Calculated properties

[PBEsol] K2RbAu3Sb2 (R3m): density = 6.782 g/cm³, mean distance to the nearest neighbour = 3.030 Å, lattice constant a = 6.256 Å, lattice constant c = 21.63 Å, mean distance from Rb to its 14 nearest neighbours = 3.685 Å, mean distance from K to its 14 nearest neighbours = 3.841 Å
[PBEsol] rhombohedral Ta4SnCa3O14 (R-3m, no. 166): density = 6.873 g/cm³, mean distance to the nearest neighbour = 2.055 Å, lattice constant a = 7.421 Å, lattice constant c = 18.04 Å, mean distance from Ca to its 2 nearest neighbours = 2.253 Å, mean distance from Sn to its 2 nearest neighbours = 2.307 Å
[PBE] rutile-type iridium oxide: density = 11.32 g/cm³, mean distance to the nearest neighbour = 1.981 Å, lattice constant a = 4.540 Å, lattice constant c = 3.189 Å, mean distance from Ir to its 6 nearest neighbours = 2.003 Å [experimental value: density = 11.7 g/cm³, a = 4.49, c = 3.14 Å (rutile)]
[PBEsol] monoclinic GaIn2Al2P3As2 (Pm, no. 6): density = 4.260 g/cm³, mean distance to the nearest neighbour = 2.433 Å, lattice constant a = 6.974 Å, lattice constant b = 4.043 Å, lattice constant c = 16.64 Å, β of the conventional cell = 97.90 °
[PBEsol] cubic HfZrCa2O6 (Fm-3m, no. 225): density = 5.445 g/cm³, mean distance to the nearest neighbour = 2.204 Å, lattice constant a = 8.163 Å, mean distance from Ca to its 12 nearest neighbours = 2.886 Å
[PBE] orthorhombic SnPbCs2I5Cl (Pmmm, no. 47): density = 4.250 g/cm³, mean distance to the nearest neighbour = 3.336 Å, lattice constant a = 6.098 Å, lattice constant b = 6.357 Å, lattice constant c = 12.72 Å, mean distance from Cl to its 2 nearest neighbours = 3.049 Å
[PBE] cubic CdZn3O4 (P-43m, no. 215): density = 5.796 g/cm³, mean distance to the nearest neighbour = 2.035 Å, lattice constant a = 4.744 Å, mean distance from Zn to its 4 nearest neighbours = 2.012 Å, mean distance from Cd to its 4 nearest neighbours = 2.192 Å
[PBE] ZnCdSSe (Pm): density = 4.848 g/cm³, mean distance to the nearest neighbour = 2.457 Å, lattice constant a = 7.169 Å, lattice constant b = 4.099 Å, lattice constant c = 7.178 Å, β of the conventional cell = 110.3 °
[PBE] cubic Li4BrCl3 (Pm-3m, no. 221): density = 2.463 g/cm³, mean distance to the nearest neighbour = 2.622 Å, lattice constant a = 5.245 Å, mean distance from Cl to its 6 nearest neighbours = 2.622 Å, mean distance from Br to its 6 nearest neighbours = 2.622 Å
[PBE] NaLiTaNbO6 (Cm): density = 4.199 g/cm³, mean distance to the nearest neighbour = 1.931 Å, mean distance from Li to its 4 nearest neighbours = 2.079 Å, mean distance from Na to its 4 nearest neighbours = 2.300 Å
[PBE+D3(BJ)] trigonal Hf4TeSe6S (P3m1, no. 156): density = 7.546 g/cm³, mean distance to the nearest neighbour = 2.632 Å, lattice constant a = 7.445 Å, lattice constant c = 6.178 Å, mean distance from S to its 3 nearest neighbours = 2.525 Å, mean distance from Te to its 3 nearest neighbours = 2.872 Å
[PBEsol] Sn4In3SbSe10 (Pm): density = 6.042 g/cm³, mean distance to the nearest neighbour = 2.757 Å, lattice constant a = 9.035 Å, lattice constant b = 5.798 Å, lattice constant c = 9.081 Å, β of the conventional cell = 90.45 °